First-principles data

Formula; Space group; System; Functional; Remark; Result
TiSnO4; No. 113; temperature: 300; DFT (r2SCAN); -; lattice thermal conductivity along c at 300 K by the Boltzmann equation in r2SCAN 7.32 W/(m K)
TlTaTeO6; No. 149; -; DFT (r2SCAN); -; "lattice thermal conductivity in its best direction at 300 K by the Boltzmann equation in r2SCAN 2.99 W/(m K); rise in the lattice thermal conductivity in r2SCAN at 300 K with one isotope of each element 0.31 %"
Cu2CdGeSe3S; No. 8; -; strained cells' levels (r²SCAN, without spin-orbit coupling); -; holes' deformation potential 1.9 eV
Sc5O5N; C2/m; -; DFT (r2SCAN); -; phonon-limited resistivity at 300 K along the best direction in r2SCAN 14.91 μΩ cm
Nd3UO6Cl3; No. 176; -; r²SCAN+rVV10; 4f moments left out; net moment 0.00 μB per atom
Mg3V2O8; Cmce; -; DFT (r2SCAN); -; "shear modulus 71 GPa; Young's modulus 177 GPa"
Sr6GaN5; No. 193; -; r²SCAN+rVV10; -; net moment 0.00 μB per atom
RbAgZrS3; No. 11; -; a photodiode's simulation (drift-diffusion, with HSE06's gap and carriers and r²SCAN+rVV10's spectrum); for evenly absorbed light, since the calculation absorbs none; "photodiode bandwidth 1.39 GHz; saturation current density 390.2 A/cm²"